Task: estimate the DFT-PBE result for rhombohedral BiAlO3(11-20) surface (space group R3c) (t_film = 5.4 Å).
Answer: surface energy 0.72 J/m2

Task: estimate the DFT-PBEsol result for the (111) surface of Mg3Cd (space group Pm-3m) (7.6 Å film).
Answer: surface energy 0.64 J/m2

Q: What does PET-OMat-S (machine-learned potential) give for hexagonal trirubidium arsenide(0001) surface (t_film = 21.8 Å)?
A: The surface energy is 0.14 J/m2.

Q: What does PW91 give for the (010) face of demicheleite-(I) (bismuth thioiodide) (space group Pnma) (t_film = 6.2 Å) (remark: doubtful: it includes the strain energy of another functional's geometry)?
A: The surface energy is 0.34 J/m2.

Task: estimate the DFT-PBEsol result for bcc elemental iron(111) surface (space group Im-3m) (t_film = 5.6 Å).
Answer: surface energy 3.27 J/m2
In experiments on Fe (Im-3m), the mean surface energy is 2 J/m².

Q: What does DFT-PBEsol give for the (010) surface of In2GaAl2P5 (space group Cm) (8.0 Å film) (remark: doubtful: it includes the strain energy of another functional's geometry)?
A: The surface energy is 0.82 J/m2.

Q: What does DFT-PBE give for the (100) surface of LuNi2B2C (space group I4/mmm) (6.9 Å film)?
A: The surface energy is 2.24 J/m2.

Q: What does DFT-PBE give for Sr3Hg2(100) surface (space group P4/mbm) (t_film = 13.7 Å)?
A: The surface energy is 0.48 J/m2.

Q: What does PET-OMAD-S (machine-learned potential) give for the (100) surface of Pb4SnSe5 (space group I4/mmm) (4.3 Å film)?
A: The surface energy is 0.26 J/m2.

Q: What does SevenNet-0 (machine-learned potential) give for the (001) surface of HfGeO4 (space group I41/a) (7.8 Å film)?
A: The surface energy is 0.91 J/m2.

Q: What does DFT-PBE give for the (111) surface of fluorite-type CoSi2 (space group Fm-3m) (18.6 Å film)?
A: The surface energy is 1.49 J/m2.

Task: estimate the DFT-PBEsol result for the (010) surface of ZrCoH3 (space group Cmcm) (10.3 Å film).
Answer: surface energy 2.56 J/m2